- Mg2CdSTe2 (space group C222, No. 21): DFT-PBEsol E_form -0.75 eV atom⁻¹
- Al2InScN4 (space group C2/m, No. 12): optB88-vdW calculated energy gap 1.95 eV
- Zn3Ge3P3SbAs2 (space group Cm, No. 8): SG4 E_form -0.08 eV atom⁻¹
- MgZnSe2 (space group R3m): PET-OMat-S (machine-learned potential) E_form -0.97 eV atom⁻¹
- Pb5S4Te (space group P3m1, No. 156): optB88-vdW (remark: doubtful: it includes the strain energy of another functional's geometry) E_form -0.48 eV atom⁻¹
- MgHgTe2 (space group Pmn21): PET-OMat-S (machine-learned potential) arithmetic mean of the Voigt and Reuss shear moduli 12.65 GPa, Young's modulus E in the Hill approximation 33.70 GPa, Poisson's ratio (Hill) 0.332, longitudinal wave speed cL in a polycrystal 2.999 km s⁻¹, isotropic aggregate VS 1.504 km s⁻¹, Debye temperature from elastic wave velocities 152.6 K
- Cu2MgGeTe4 (space group I-42m, No. 121): N12 E_form -0.21 eV atom⁻¹
- Na2Cs4PAs (space group P-6m2, No. 187): DFT-PBEsol CBM effective mass 0.16 m_e
- AgLiNaAs (space group F-43m, No. 216): DFT-PBEsol arithmetic mean of the Voigt and Reuss shear moduli 21.97 GPa, Young's modulus E in the Hill approximation 57.72 GPa, c11 68.08 GPa, c12 43.37 GPa, c44 32.28 GPa, Poisson's ratio (Hill) 0.314
- TlIrRuHf (space group F-43m, No. 216): PET-OMAD-S (machine-learned potential) (remark: without LO-TO splitting) maximum zone-center phonon frequency (no LO-TO splitting) 178 cm^-1
- CsSnBr3 (space group R-3c): B3LYP volume per atom 42.1 Å3/atom
- SnInCu2Ni2 (space group I4mm, No. 107): MACE-MPA-0 (machine-learned potential) c44 38.41 GPa, Poisson's ratio (Hill) 0.357, longitudinal wave speed cL in a polycrystal 4.048 km s⁻¹, isotropic aggregate VS 1.907 km s⁻¹, Debye temperature from elastic wave velocities 257.9 K
- rhombohedral potassium metaniobate, -0.5% biaxial strain in the (10-10) plane: DFT-HSE06 calculated energy gap 3.54 eV
- ZnSiN2 (space group R-3m), +1.6% uniaxial strain along [0001]: DFT-PBEsol frequency of the lowest Γ-point optical mode (negative values denote imaginary frequencies) 71.42 cm^-1, orientation-averaged phonon thermal conductivity at 300 K 10.98 W m⁻¹ K⁻¹, basal-plane (⊥ c) lattice thermal conductivity at T = 300 K 14.44 W m⁻¹ K⁻¹, average κL at 300 K (isotopically pure) 11.16 W m⁻¹ K⁻¹
- RhIr2W (space group Cmcm, No. 63): DFT-r2SCAN mass per unit volume 19.48 g cm⁻³, average distance from each atom to its closest neighbor 2.698 angstrom, unit-cell parameter a 5.504 angstrom, unit cell dimension b 9.497 angstrom, c 4.379 angstrom, mean nearest-neighbour (NN) distance of iridium for a coordination number of 12 2.725 angstrom
- SnAl4Ni (space group P4/mmm, No. 123): DFT-PBEsol bulk elastic modulus 86 GPa